DFT results

Compound; System; Method; Remark; W 4f7/2 BE (vs. EF, one-point calibration to experiment) [eV]; W 4f7/2 CLS relative to the substrate component [eV]; Initial-state contribution to the W 4f7/2 core-level shift relative to the substrate peak [eV]; Final-state (screening) contribution to the W 4f7/2 binding energy shift from the substrate line [eV]
bare W(110) surface; "surface W atom (bonded to H and 10 W, and to 2 C of the adsorbate; 0.1 Å above the adsorbate-free surface's top heavy atom) beside intact adsorbed acetylacetone (enol), coverage 0.88 per nm²"; r2SCAN ΔSCF on r2SCAN+rVV10 geometries; its lab check passed, but had no case like this; 31.29; -0.10; 0.00; -0.10